amorphous InGaZnO4 of low density (4.75 g/cm³), O atom (neighbours Zn at 1.90 Å (which has 2 O), Zn at 1.99 Å (4 O), In at 2.21 Å (6 O); 2.29 Å from the defect) at an O vacancy holding one H (charge 0; as H on metal; the missing O was bonded to 1 In and 3 Zn; nearest metals Zn at 1.8 Å, Zn at 1.9 Å, In at 2.1 Å, Zn at 2.3 Å and Zn at 3.4 Å) by LAK on r2SCAN geometries (remark: a learned potential made the glass; this form is never the stable one in HSE06) → s-like net spin within the atom's PAW radius 0.006 electrons, spin-up minus spin-down p occupancy of the atom's PAW sphere 0.070 electrons